First-principles data

Within PBEsol+D3, CaZn₄ (space group #139) is found to have a density of states within about 0.2 eV of the Fermi level of 0.462 states/eV per atom.
Within DFT-r2SCAN, CaINSr (space group #164) ((0001) biaxial strain, ε = -1.5%) is found to have a static dielectric constant of 13.5.
Within r²SCAN+D4, strontium peroxide (space group #63) is found to have a static dielectric constant of 6.4.
CVZr (space group #12) was studied in DFT-PBEsol, where its volume equals 13.6 Å³/atom.
Within DFT (LDA), CaMnP₂V (space group #119) is found to have a density of states within about 0.2 eV of the Fermi level of 0.912 states/eV per atom, a spin polarisation near the Fermi level of 6.95 % and a largest spin moment on one atom of 1.659 μB.
MoNb (space group #65) was studied in DFT-r2SCAN, where its bulk modulus equals 225 GPa.
Within DFT-r2SCAN, Al₄As₃GaN₂ (space group #119) (keeping the GaAl₄N₂P₃ lattice) is found to have a lowest optical phonon at the zone centre (negative if imaginary) of 62.07 cm⁻¹.
Within DFT (LDA), Pb4HgSTe4 (space group R3m) is found to have a formation energy of -0.14 eV/atom.